DFT results

PBE+D3 run on cubic boron arsenide (space group F-43m, no. 216), +1% isotropic strain within the (001) plane finished: average high-frequency dielectric constant = 9.929